Computed values

[DFT (r2SCAN)] FeRu3 [Pmm2]: volume = 12.8 Å³/atom
[rev-vdW-DF2] corrosive sublimate [Fm-3m]: formation energy = -0.49 eV/atom; vs measured: HgCl2 (Pnma): formation enthalpy = -224.3 kJ/mol (298.15 K)
[DFT (r2SCAN)] Ir3Co4 [Immm]: net magnetic moment = 1.46 μB/atom
[rVV10] C10H10Cl2CdN6O2 [P-1], at p = 2 GPa: calculated band gap = 2.28 eV
[DFT-PBEsol] BaCaBiF [P4/nmm] (remark: doubtful): hole mass (harmonic mean over directions) = 0.693 m_e
[PBEsol+SOC] HfZrIr2Co2In2 [P-4m2]: density of states within about 0.2 eV of the Fermi level = 0.391 states/eV per atom, largest spin moment on one atom = 0.964 μB, largest orbital moment on one atom, in size = 0.026 μB
[SevenNet-0 (machine-learned potential)] AuRhS2 [P63/mmc]: bulk modulus = 91 GPa
[rev-vdW-DF2] Ga6TeSe2S3 [P3m1], uniaxially strained by +0.5% along [1-100]: volume = 24.3 Å³/atom
[DFT-PBEsol] SnCd4S2Te3 [I4mm]: calculated band gap = 0.00 eV
[DFT (r2SCAN)] Ni2CoCuIn8 [P422], fixed Ni2AgCuIn8 cell: bulk modulus = 59 GPa
[DFT (r2SCAN)] ordered In0.25Ga0.375Al0.375As [P3m1], P3m1-ordered, unlike-pair fraction 40%: formation energy = -0.47 eV/atom
[DFT (r2SCAN)] lithium orthoarsenate [P-43n], (001)-plane biaxial strain: +3%: hole mass (harmonic mean over directions) = 1.878 m_e, median energy of the optical transitions = 10.71 eV, energy relative to the unstrained cell = 8.054 meV/atom, mean in-plane stress, positive in tension = 4.275 GPa